Computed values

Ga2AsSb (space group P3m1), (11-20)-oriented surface, 4.2 Å thick
functional: DFT (PBE)
CBM depth below vacuum: 3.71 eV